| compound | space group | case | theory | remark | ²⁹Si HFC Axx (principal value of smallest magnitude) [MHz] | ²⁹Si hyperfine parameter A2 (principal values ordered by magnitude) [MHz] | ²⁹Si A-tensor eigenvalue of greatest magnitude [MHz] |
|---|---|---|---|---|---|---|---|
| diamond cubic Si | Fd-3m | substitutional vanadium impurity, charge 0, spin 1/2, about D2d symmetry, nucleus: Si with 4 Si at 2.35 to 2.36 Å, 5.98 Å from the atom with the most spin, mean of 8 alike | HSE | the ground state is unsure; sensitive to the k-mesh; the isotropic part lacks core polarization | 4.16 | 4.28 | 7.25 |